{"compound": "WMoSe4", "system": "sheet", "method": "HSEsol", "electron affinity [eV]": 3.72}
{"compound": "BiSbSeTe₂", "system": "2D form", "method": "PBEsol", "electron affinity [eV]": 4.62}
{"compound": "ScGe₂SbS₅", "system": "2D form, -1% uniaxial strain along the shortest lattice vector", "method": "PBE", "remark": "doubtful", "electron affinity [eV]": 5.51}
{"compound": "ZnGeBr₅Cl", "system": "2D form", "method": "LAK", "remark": "doubtful", "electron affinity [eV]": 5.14}
{"compound": "MoS₂", "system": "2D form, in-plane strain: +2%, biaxial", "method": "PBE", "electron affinity [eV]": 4.57}
{"compound": "NbCoS₄", "system": "2D form", "method": "r2SCAN", "electron affinity [eV]": 5.33}
{"compound": "PtO₂", "system": "2D form", "method": "HSE06@PBE", "electron affinity [eV]": 4.78}
{"compound": "InS", "system": "2D form, ε = +2.4% along the shortest lattice translation, zero transverse strain", "method": "PBE+D3(BJ)+SOC", "electron affinity [eV]": 4.48}
{"compound": "GeBiSbTe₄", "system": "2D form, in-plane strain: +2.4%, biaxial", "method": "LDA", "remark": "doubtful", "electron affinity [eV]": 5.55}
{"compound": "MgCdCl4", "system": "sheet, +2% uniaxial strain in its plane, at right angles to a shortest lattice vector, other dimensions held", "method": "PBEsol", "electron affinity [eV]": 3.65}
{"compound": "SnO", "system": "2D form, in-plane strain: +2%, biaxial", "method": "LDA", "electron affinity [eV]": 2.92}
{"compound": "TiZrP₂Cl₂", "system": "2D form", "method": "r2SCAN", "remark": "doubtful", "electron affinity [eV]": 4.84}
{"compound": "GaTlTe₂", "system": "2D form, uniaxial strain of -0.75% in the sheet plane, transverse to the shortest primitive vector", "method": "PBEsol", "remark": "doubtful", "electron affinity [eV]": 4.07}
{"compound": "Ga₂TeSe", "system": "2D form, -1% uniaxial strain along the shortest lattice vector", "method": "HSE06@PBE", "remark": "doubtful", "electron affinity [eV]": 4.05}
{"compound": "NiPO3", "system": "sheet, on the lattice of TiPO3", "method": "WC", "electron affinity [eV]": 6.39}
{"compound": "ZrSnS4", "system": "sheet", "method": "PW91", "electron affinity [eV]": 6.35}
{"compound": "GeSc₂Te₄", "system": "2D form", "method": "HSE06", "electron affinity [eV]": 4.18}
{"compound": "In₂BaTe₄", "system": "2D form", "method": "r2SCAN", "electron affinity [eV]": 5.06}
{"compound": "BN", "system": "2D form", "method": "PBEsol", "electron affinity [eV]": 1.30}
{"compound": "Ge2SSe", "system": "sheet, +4% uniaxial strain along a shortest lattice vector", "method": "HSE06", "electron affinity [eV]": 3.40}
{"compound": "Sn₃Se₄S₂", "system": "2D form, εyy = +2%, other strain components zero, y in-plane and ⊥ shortest lattice vector", "method": "PBE", "electron affinity [eV]": 5.37}
{"compound": "MoS₃", "system": "2D form", "method": "LDA", "electron affinity [eV]": 5.73}
{"compound": "PtSSe", "system": "sheet, +1.2% biaxial strain in its plane", "method": "PBEsol", "remark": "doubtful", "electron affinity [eV]": 4.59}
{"compound": "InCuP₂Se₆", "system": "2D form, +1% uniaxial strain along the shortest lattice vector", "method": "PBEsol", "electron affinity [eV]": 4.50}